Compound & Symmetry & System & Functional & Remark & Result \\
\hline
indium monoiodide & - & thin (001)-oriented layer, about 12 Å thick, with thallium in place of the outermost indium & RPBE+D3 & - & E_vac − E_CBM 3.10 eV \\
yttrium hypocarbide & - & thin (11-20)-oriented layer, film thickness ~7 Å & DFT-LDA & - & workfunction 2.96 eV \\
Cu₃S₄ & Fd-3m, No. 227 & - & SevenNet-0 (machine-learned potential) & - & formation energy per atom -0.05 eV atom⁻¹ \\
VHfTe₄ & P2/m, No. 10 & free-standing 2D crystal, 2-layer slab & DFT (r2SCAN) & - & density of electronic states g(E) within roughly 0.2 eV on either side of the Fermi level 0.349 states/eV per atom; spin polarisation near the Fermi level 44.23 %; maximum local spin moment 1.763 μB \\
FeCsSe₂ & Immm, No. 71 & neutral missing selenium atom (2-fold site), simulation box of 32 atoms & DFT (PBE) & doubtful & total spin magnetic moment of the cell 24.93 μB \\
VHfO₄ & Pmc2₁, No. 26 & - & LDA+U & - & total magnetic moment per atom 0.17 μB per atom \\
MoWSe₂S₂ & P3m1, No. 156 & - & LDA+SOC & - & volume 18.2 Å3/atom \\
Ti2O & - & (10-11) film, about 11 Å thick & DFT (r2SCAN) & - & theoretical energy gap 0.00 eV \\
fluorite-type CoSi2 & Fm-3m & (110) surface, 9.4 Å film & rev-vdW-DF2 & doubtful: it includes the strain energy of another functional's geometry & γ_surf 1.97 J m⁻² \\
Ca2SrPBi & P4/mmm & (110) surface, 12.3 Å film & DFT (PBE) & - & γ_surf 0.38 J m⁻² \\
HfZrO4 & Pmmn & (100) surface, 7.2 Å film & DFT-LDA & - & E_vac − E_CBM 2.82 eV \\
Ga3PAs2 & P3m1 & - & DFT (PBEsol) & - & volume 21.8 Å3/atom \\
PbCaB₄C₄ & I422, No. 97 & (100) face, film thickness 10.8 Å & HSE06@PBE & - & theoretical energy gap 1.04 eV \\
ZnCdSSe & P3m1, No. 156 & neutral missing cadmium atom, 36-site supercell, all Δμ = 0 relative to the elemental phases & DFT (PBE) & doubtful: it includes the strain energy of another functional's geometry & defect formation energy 3.26 eV \\
MoW₂NbS₈ & P-6m2, No. 187 & - & r2SCAN+rVV10 & - & density of electronic states g(E) within roughly 0.4 eV on either side of the Fermi level 0.181 states/eV per atom \\
AlGaPSb & R3m, No. 160 & neutral antimony-on-gallium antisite defect, 28-site supercell, all Δμ = 0 relative to the elemental phases & SevenNet-l3i5 (machine-learned potential) & - & defect formation energy 1.09 eV \\